Calculated properties

- C₃₂H₁₆O₆ (#14), at 2 gigapascals: r2SCAN+D3(BJ) (remark: without LO-TO splitting) top optical phonon 3244 cm⁻¹
- Zn₂SiSe₄ (#227): PET-OMat-S (machine-learned potential) (remark: without LO-TO splitting) top optical phonon 325 cm⁻¹
- LaLuPBi (#160): MACE-MPA-0 (machine-learned potential) (remark: without LO-TO splitting) top optical phonon 223 cm⁻¹
- Cd₄Te₃S (#221): GGA-PBEsol (remark: without LO-TO splitting) top optical phonon 148 cm⁻¹
- Al₂ZnMg₂ (#10): PET-MAD-S 1.6 (machine-learned potential) (remark: doubtful; without LO-TO splitting) top optical phonon 346 cm⁻¹
- Al₃In₄Sb₄As₃ (#44): PET-OMat-S (machine-learned potential) (remark: without LO-TO splitting) top optical phonon 324 cm⁻¹
- Ru₆WTa₅ (#71): SevenNet-l3i5 (machine-learned potential) (remark: without LO-TO splitting) top optical phonon 174 cm⁻¹
- MnSTe (F-43m): PET-OMat-S (machine-learned potential) (remark: without LO-TO splitting) top optical phonon 427 cm⁻¹